Simulation summary

AgNi(CO3)2 (C2/c) by r²SCAN+U → shear modulus 36.4 GPa, Young's modulus 98.1 GPa, Poisson ratio 0.35, density 4.53 g/cm³, hydrostatic bulk modulus 99.6 GPa, universal anisotropy index 1.3
C16H12O2S2 (P2_1/c) by r²SCAN+rVV10 → quadrupole coupling size (S) 31.1 MHz, highest NQR line (S) 17.8 MHz
La2YSi2 (P4/mbm) by r²SCAN → field gradient Vzz (La) 11.2 ×10²¹ V/m², field gradient's asymmetry (La) 0.10, quadrupole coupling size (La) 55.9 MHz, highest NQR line (La) 12.0 MHz, field gradient Vzz (Y) 6.48 ×10²¹ V/m², field gradient's asymmetry (Y) 0.00
BaBi2B4O10 (P2_1/c) by r²SCAN → elastic constant (C44) 31.1 GPa, elastic constant (C55) 34.6 GPa, elastic constant (C66) 70.5 GPa, elastic constant (C15) -0.3 GPa, elastic constant (C25) 0.2 GPa, elastic constant (C35) -1.1 GPa
ZnNpO4 (Cmmm) by r²SCAN → hole mass (along b) 19 m_e, hole mass (along c) 29 m_e, hole mass (along a) 46 m_e
La6Ge3SeS2 (C2/m) by r²SCAN+rVV10 → permittivity at 633 nm (ε1) 4.4, permittivity at 633 nm (ε2) 8.1
RbYbF3 (Pm-3m) by r²SCAN → net spin moment (with spin-orbit coupling) 0.05 μB per formula unit
La2YAg2 (P4/mbm) by r²SCAN → elastic constant (C11) 62.0 GPa, elastic constant (C12) 53.1 GPa, elastic constant (C13) 40.1 GPa, elastic constant (C33) 70.2 GPa, elastic constant (C44) 17.8 GPa, elastic constant (C66) 13.6 GPa
TmCuPb (P6_3mc) by r²SCAN → plasma frequency 2.18 eV, rms Fermi velocity 5.80 ×10⁵ m/s, resistivity times mean free path 65.4 ×10⁻¹⁶ Ω m², lowest plasma frequency 1.47 eV, highest plasma frequency 2.46 eV, resistivity times mean free path along best axis 53.2 ×10⁻¹⁶ Ω m²
CaTeSe2 (P4/mmm) by r²SCAN+rVV10 → unscreened plasma energy of free electrons 7.96 eV, least unscreened plasma energy over polarisations 7.83 eV, lowest plasmon 3.60 eV, width of clear window above plasmon 0.00 eV, plasmonic quality −ε1/ε2 at 633 nm 12, sunlight absorbed by an opaque piece 9 %
Ca3PuHf2N6 (C2/m) by r²SCAN → mean Bader basin volume (Ca) 11.8 Å³, mean Bader basin volume (Pu) 16.2 Å³, mean Bader basin volume (Hf) 11.0 Å³, mean Bader basin volume (N) 15.1 Å³
C36H30I2P2Pd (P-1) by r²SCAN+rVV10 → theoretical least direct gap with spin-orbit coupling 1.97 eV